Simulation summary

With optB88-vdW, we obtain for monoclinic NbTa2Se2Te4 (No. 8) (uniaxial [001] strain of -1.5%) a near-Fermi-level density of states (DOS, window half-width ≈ 0.2 eV) of 0.438 states/eV per atom, a strain-induced change in total energy of 0.738 meV atom⁻¹ and a tension-positive uniaxial stress of -0.620 GPa.